First-principles data

rev-vdW-DF2 predicts that Zn_Al in RuAl(110) (Al/Ru-terminated, site depth 4.2 Å) has a Zn height above the topmost atoms of the clean surface of -4.21 Å, a Zn off-centering distance of 0.00 Å, a shortest d(Zn–Ru) of 2.59 Å, a shortest d(Zn–Al) of 2.98 Å, an atoms-in-molecules (AIM) charge of zinc of 0.25 e and a largest shift in a host atom's position of 0.02 Å. HSE06 on r²SCAN geometries gives a Zn atom (bonded to 4 O; 3.58 Å from the defect) at an O vacancy holding one H (charge -1; as H on metal; the missing O was bonded to 1 In and 3 Zn; nearest metals Zn at 1.6 Å, Zn at 1.9 Å, In at 2.1 Å, Zn at 2.5 Å and Zn at 3.1 Å) in amorphous In-Zn-O with In:Zn = 1:5 (remark: such values missed their lab check; a learned potential made the glass; it may ionize in a larger cell; metals trap two of the electrons, and in HSE06 such forms are almost never as stable as charge +1) a ⁶⁷Zn quadrupolar coupling constant C_Q of -17.1 MHz.